wurtzite Al0.75Sc0.25N with Ca on 2.08% of the cation sites and Hf on 2.08% of the cation sites, stress-free, one quasi-random Al34Sc12HfCaN48 cell, lowest unconstrained path found for polarization reversal in 48 formula units | r2SCAN meta-GGA (remark: not checked against measurements) | switching barrier Eb: 71.8 meV per formula unit
an O vacancy near the interface of HfO2/SiO2 on Si0.75Ge0.25(001) strained to Si, 0.3 Å into the Si0.75Ge0.25 from interface 1, the upper (001) face of Si0.75Ge0.25 against SiO2, total charge 0, reaction: Si-Si + NH3 → Si-NH2 + H-Si | r2SCAN meta-GGA (remark: one path at one site in one model; not checked against measurements) | ΔE‡ (forward): 3.75 eV | reverse activation energy: 1.35 eV | energy difference between final and initial states, E_f − Ei: 2.40 eV
the gas-phase dissociative electron attachment e⁻ + CFCl2I → CFClI + Cl⁻ | B2GP-PLYP-D3(BJ)//ωB97X-D3(BJ) (remark: not checked against measurements) | thermochemical threshold at 0 K: -0.45 eV
α-cristobalite SiO2(101) with 4.9 single silanols per nm², gain peak (mostly the O-H stretch of OH bonded to Si) in the infrared difference spectrum (after less before, reacting groups only, field normal to the surface, 20 cm-1 line width) of the step Hf-O-H* + ZrCl4 → Hf-O-ZrCl3* + HCl (earlier: HfCl4 binds at O-H and loses Cl as HCl, then H2O replaces the grafted group's Cl with OH, releasing HCl (three times)), 1.6 nm² cell | r2SCAN+rVV10 (remark: such values missed their lab check in r2SCAN+rVV10; the product may have lower forms) | harmonic frequency: 3777 cm-1
gas-phase ion-pair formation e⁻ + RhMeF2 → RhF2⁻ + CH3⁺ + e⁻ | B2GP-PLYP-D3(BJ)//ωB97X-D3(BJ) (remark: not checked against measurements) | thermochemical threshold at 0 K: 8.94 eV
the reaction TaCl2* + H* → TaCl* + HCl* on Si-terminated TaSi2(10-12) | harmonic transition-state theory on RPBE//rev-vdW-DF2 | log10 of the forward reaction rate per site in s⁻¹ at unit coverages and 200 °C: -0.3 | log10 of the forward reaction rate per site in s⁻¹ at unit coverages and 300 °C: 2.1 | log10 of the forward reaction rate per site in s⁻¹ at unit coverages and 400 °C: 3.9 | log10 of the reverse rate constant in s⁻¹ at 300 °C, per site at unit coverages: 9.0
zinc indium gallium oxide ZnInGaO₄ [#160], point defect Li_{Ga}, ordered cell, defect charge -2, defect density 1e20 cm⁻³, scattering by free carriers not included | r2SCAN + T-matrix and Boltzmann transport (remark: this method missed its lab check on dopants that give free carriers; the real, disordered material conducts heat much less well) | average phonon-defect relaxation rate 1/τ at 0.5 THz, mass mismatch only: 0.0045 ns⁻¹ | average phonon-defect relaxation rate 1/τ at 1 THz, mass mismatch only: 0.067 ns⁻¹ | average phonon-defect relaxation rate 1/τ at 1.5 THz, mass mismatch only: 0.33 ns⁻¹ | average phonon-defect relaxation rate 1/τ at 2 THz, mass mismatch only: 0.90 ns⁻¹ | average phonon-defect relaxation rate 1/τ at 3 THz, mass mismatch only: 1.5 ns⁻¹ | average phonon-defect relaxation rate 1/τ at 4 THz, mass mismatch only: 4.2 ns⁻¹
amorphous indium zinc oxide with an atomic In:Zn ratio of 1:1, O atom (bonded to 3 In and 1 Zn; 3.05 Å from the defect) at an O vacancy holding one H (charge +1; as H on metal; the missing O was bonded to 1 In and 3 Zn; nearest metals Zn at 1.9 Å, Zn at 2.0 Å, Zn at 2.1 Å, Zn at 2.7 Å and In at 3.0 Å) | r2SCAN meta-GGA (remark: such values missed their lab check; a learned potential made the glass; includes a lasting rearrangement of the glass; the sign means little, as η is near 1) | ¹⁷O C_Q: -2.14 MHz | EFG asymmetry parameter η: 0.91
Ga–As bond cleavage in GaCl₂(H₂O)-AsH₂ (a cluster model of GaAs) by HF in aqueous solution, microsolvated by 3 extra waters, 1 mol/L etchant, metal binds the entering ligand first | ωB97M-V/SMD//B3LYP-D4 (remark: this method missed its lab check; includes the metal's uptake of water; the metal may hold too few waters) | reactant complex (RC) electronic energy relative to infinitely separated reactants: -46.0 kJ mol⁻¹ | ΔE_elec of TS1 (Ga–F formation, H transfer) vs. separated reactants: -21.7 kJ mol⁻¹ | electronic energy of INT1 (scissile bond intact, new group other than water bound to the metal) relative to the isolated reactants: -56.4 kJ mol⁻¹ | ΔE(TS2, H transfer) relative to separated reactants: -0.3 kJ mol⁻¹ | ΔEel of INT2 vs. separated reactants (scissile bond intact, new non-aqua ligand on the metal): -38.2 kJ mol⁻¹ | electronic energy of the third transition state (Ga–As bond breaking) with respect to the separated reactants: -37.4 kJ mol⁻¹
the gas-phase dissociation AuMe(CO) → Au(CO) + CH3 | r2SCAN-D4//ωB97X-D3(BJ) (remark: not checked against measurements) | bond cleavage energy at 0 K: 3.30 eV
amorphous Ga₂O₃ (a-Ga₂O₃), O atom (bonded to 3 Ga; 3.22 Å from the defect) at an O vacancy holding two H (charge +2; as one H on metal and a hydroxyl; the missing O was bonded to 3 Ga; nearest metals Ga at 1.8 Å, Ga at 1.9 Å, Ga at 2.2 Å, Ga at 2.8 Å and Ga at 2.9 Å) | HSE06 on r2SCAN geometries (remark: such values missed their lab check; a learned potential made the glass) | ¹⁷O C_Q: 5.29 MHz
dissociation of gas-phase NOI⁺ into NO⁺ and I | ωB97M-V//ωB97X-D3(BJ) (remark: not checked against measurements) | D(0 K): 0.77 eV
one Li atom on free-standing monolayer 1H-WS2 with one S vacancy in the upper face | rev-vdW-DF2 on r2SCAN+rVV10 geometries (remark: the same calculation in r2SCAN+rVV10 missed its lab check; the path crosses beside the opening) | relative energy of the permeation transition state (reference: isolated atom): 3.07 eV | energy at the through-sheet saddle point with respect to an adatom on the defect-free sheet: 4.36 eV
gas-phase dissociation Ir(C5Me5)(cod)⁺ → Ir(C5Me5)⁺ + cod, cod: 1,5-cyclooctadiene | ωB97M-V//ωB97X-D3(BJ) (remark: not checked against measurements) | D(0 K): 4.65 eV
Y substituting for Hf paired with an O vacancy at the 180° domain wall on (100) in polar orthorhombic (Pca2₁) Hf₀.₅Zr₀.₅O₂, unchanged tetragonal pattern, no offset of the polar layers, alternating (001) cation layers, defect complex of charge +1 at (0, 0, 0) and (0.25, -0.25, -0.25) in the nonpolar parent's unit cell, 3-coordinated O site, one complex per 51 Å² of domain wall, wall propagating by O shifts within the same cation tetrahedron | LDA on r2SCAN+rVV10 geometries (remark: not checked against measurements; the wall slides freely from some places; the fixed cell favours places midway through a step; depends on the cell's width; uncorrected for its images' field, which can attract the wall) | overall barrier to wall passage through the defect, lower-barrier direction: 0.877 eV | overall activation energy for the domain wall to cross the defect, harder direction: 1.108 eV
aqueous complexation reaction [Bi(H₂O)₈]³⁺ + NO₃⁻ = [Bi(NO₃)(H₂O)₇]²⁺ + H₂O, ligand, in any protonation state: nitrate | ωB97M-V/SMD//B3LYP-D4 with 12 explicit outer waters plus a DLPNO-CCSD(T) correction found without them (remark: the same calculation in ωB97M-V/SMD missed its lab check; the method's mean absolute error on like measurements is 2.3 log units; a species often fell apart among outer waters) | log K for binding at 25 °C: 3.1